compound	case	functional	remark	separation between the chlorine atom and each of its 2 nearest silicon atoms [Å]	Cl–Si stretching force constant for the 2 nearest Si neighbors [eV/Å²]	interatomic distance r(Cl–Si) to the 3rd closest Si atom [Å]	spring constant for stretching between chlorine and the 3rd closest silicon atom [eV/Å²]	4th shortest Cl–Si interatomic distance [Å]	bond-stretching force constant k between Cl and its 4th closest Si atom [eV/Å²]
4H-silicon carbide	substitutional chlorine on the carbon site, 4H polytype, hexagonal (h) C site, charge -1	DFT (PBEsol)	from a small supercell, whose images affect the defect strongly	2.20	4.3	2.54	0.9	2.62	1.1